r2SCAN predicts that LaNdCuO4 (space group I4mm, no. 107) (remark: doubtful) has a density of states within about 0.2 eV of the Fermi level of 0.726 states/eV per atom.
PBE predicts that Cu3Ge (space group P-6m2) (+1.5% biaxial strain in the (0001) plane, other dimensions held) has a density of states within about 0.2 eV of the Fermi level of 0.300 states/eV per atom, a mean Fermi velocity of 9.836 10⁵ m/s and a mean in-plane stress, positive in tension of 3.304 GPa.
WC gives MoAg (space group P4/nmm, no. 129) (constrained to the ZrAg lattice) a density of states within about 0.2 eV of the Fermi level of 0.962 states/eV per atom and a mean Fermi velocity of 3.592 10⁵ m/s.
r²SCAN+rVV10 gives PtTe (space group R-3m, no. 166) (-2.4% (10-10) biaxial strain) a density of states within about 0.2 eV of the Fermi level of 0.445 states/eV per atom, a mean Fermi velocity of 8.477 10⁵ m/s, an energy relative to the unstrained cell of 8.401 meV/atom and a mean in-plane stress, positive in tension of -2.382 GPa.
PBEsol predicts that ZrTiSiGe (space group Pmmm, no. 47) has a density of states within about 0.2 eV of the Fermi level of 0.526 states/eV per atom and a mean Fermi velocity of 3.941 10⁵ m/s.
PBEsol gives a sheet of NbTe2 a density of states within about 0.2 eV of the Fermi level of 0.632 states/eV per atom.
PBEsol gives HfTiIr2Si4 (space group Pm, no. 6) (P = 6 GPa) a density of states within about 0.2 eV of the Fermi level of 0.541 states/eV per atom.
PBEsol gives Rh2MnSi (space group Fm-3m, no. 225) a density of states within about 0.2 eV of the Fermi level of 0.497 states/eV per atom, a mean Fermi velocity of 3.771 10⁵ m/s, a spin polarisation near the Fermi level of 3.71 %, a shear modulus (Hill average) of 39.36 GPa, a Young's modulus (Hill average) of 111.9 GPa and an elastic constant C11 of 248.0 GPa.
WC predicts that Au (space group Fm-3m) (+4.5% biaxial strain in the (001) plane) has a density of states within about 0.2 eV of the Fermi level of 0.296 states/eV per atom and a mean Fermi velocity of 13.32 10⁵ m/s.
PBE gives B2 AlRu (space group Pm-3m, no. 221) (-3% [111] uniaxial strain, lateral dimensions fixed) a density of states within about 0.2 eV of the Fermi level of 0.741 states/eV per atom and a mean Fermi velocity of 5.847 10⁵ m/s.
PBE gives Mg6Zn2PN (space group P4/mmm, no. 123) (constrained to the Mg6Zn2BN lattice) a density of states within about 0.2 eV of the Fermi level of 0.342 states/eV per atom, a shear modulus (Hill average) of 37.39 GPa, a Young's modulus (Hill average) of 97.19 GPa, an elastic constant C11 of 167.4 GPa, an elastic constant C12 of 39.15 GPa and an elastic constant C13 of 39.37 GPa.
PBE+rVV10L gives V2H (space group C2/m) (+3% biaxial strain in the (001) plane, other dimensions held) a density of states within about 0.2 eV of the Fermi level of 0.725 states/eV per atom and a mean Fermi velocity of 3.349 10⁵ m/s.
r2SCAN gives CrNiSe2 (space group P-3m1) (+1.6% uniaxial strain along [1-100], other dimensions held) a density of states within about 0.2 eV of the Fermi level of 0.308 states/eV per atom, a spin polarisation near the Fermi level of 98.47 % and a largest spin moment on one atom of 3.036 μB.
PBEsol predicts that MnNi2Zn (space group Pmmm, no. 47) (shear strain of +1.5% between the [010] and [100] directions) has a density of states within about 0.2 eV of the Fermi level of 0.418 states/eV per atom, a mean Fermi velocity of 4.693 10⁵ m/s, a spin polarisation near the Fermi level of 6.48 %, a largest spin moment on one atom of 3.558 μB, an energy relative to the unstrained cell of 1.074 meV/atom and a shear stress of 1.962 GPa.
PBE gives In2Al2N3P (space group Pmm2) (on the lattice of Ga2Al2N3P) a density of states within about 0.2 eV of the Fermi level of 0.054 states/eV per atom.
PBEsol gives famatinite Cu3SbS4 (space group I-42m, no. 121) a density of states within about 0.2 eV of the Fermi level of 0.244 states/eV per atom.
r2SCAN gives VTi3Si4 (space group Pmmm, no. 47) (+0.5% (001) biaxial strain) a density of states within about 0.2 eV of the Fermi level of 0.591 states/eV per atom, an energy relative to the unstrained cell of 0.419 meV/atom and a mean in-plane stress, positive in tension of 0.870 GPa.
WC gives cubic elpasolite Rb2KVF6 (-3.6% axial strain in the [111] direction) a density of states within about 0.2 eV of the Fermi level of 0.750 states/eV per atom, a spin polarisation near the Fermi level of 100 % and a largest spin moment on one atom of 1.492 μB.
r2SCAN predicts that NbCr2C3 (space group P-62m, no. 189) (P = 10 GPa) has a density of states within about 0.2 eV of the Fermi level of 0.530 states/eV per atom.
LDA (VWN) gives CoPdGe2 (space group P21) a density of states within about 0.2 eV of the Fermi level of 0.509 states/eV per atom.
PBE gives MoPt2 (space group Immm, no. 71) (shear strain of +3% between the [001] and [010] directions) a density of states within about 0.2 eV of the Fermi level of 0.596 states/eV per atom and a mean Fermi velocity of 5.421 10⁵ m/s.
TPSS gives BaPd2PAs (space group P4/mmm, no. 123) (+2% (001) biaxial strain) (remark: doubtful) a density of states within about 0.2 eV of the Fermi level of 0.346 states/eV per atom.
LDA+SOC gives GaNbSe2Te2 (space group P-6m2, no. 187) a density of states within about 0.2 eV of the Fermi level of 1.096 states/eV per atom.
PBEsol gives CaAl2Ge2 (space group P-3m1, no. 164) a density of states within about 0.2 eV of the Fermi level of 0.122 states/eV per atom.